DFT results

With r²SCAN on r²SCAN+rVV10 geometries, we obtain for the reaction Si-N + HCl → Si-Cl + H-N of one molecule with one Si-N bond in Si₄₀O₄₀N₁₈C₁₀H₁₄ model of amorphous SiOCN with 11 at.% hydrogen (cleavage of one 1.69 Å bond selected for a low-lying TS, attacked Si coordinated to 2 O and 2 N, departing N to 1 H and 2 Si at 117° and 135° relative to the cleaved bond) (remark: the same calculation in r2SCAN+rVV10 missed its lab check on reaction energies; the glass is a bond-switching model; the attacked bond doesn't fully break) a reaction energy ΔE referenced to the isolated molecule and the bare glass, negative if favorable of -0.22 eV.

With rev-vdW-DF2, we obtain for an ordered monolayer of the phosphonic acid C8H19O3P (R-PO(OH)2 → RPO3H* + H*, R = octyl, H* on a surface anion) on TiO₂(101) (anatase, clean surface) (5.17 molecules per square nanometre, with 2 in the computational cell) (remark: this kind of calculation missed its lab check; such tilts were far too large; protons moved, so the layer isn't quite the equation's product) an average cant angle of the tails, measured from the surface normal of 21 degrees.

With ωB97M-V//PBE0-D3(BJ), we obtain for the gas-phase reaction SbH2(NHMe) → SbH + MeNH2 (remark: not checked against measurements) a heat of reaction at 298 K (ΔH, negative if exothermic) of 73.1 kJ/mol, a ΔrG (298 K, 1 bar) of 33 kJ/mol, a ΔrG (500 K, 1 bar) of 5 kJ/mol and a ΔrG (700 K, 1 bar) of -21 kJ/mol.

Calculations on the band of the C-H stretch of CH3 bonded to N (the highest in wavenumber of 3 such; one mode per cell) at the reacting site after the step N-H* + Hf(NEtMe)4 → N-Hf(NEtMe)3* + HNEtMe on AlN(10-10) slab with a single H adsorbed on every top-layer N and a single NH₂ on every top-layer Al (cell area 0.9 nm²) with r²SCAN+rVV10 (remark: noisy force constants; the product may have lower forms) yield a bond-projected interatomic force constant in Cartesian coordinates of 30.7 eV/Å².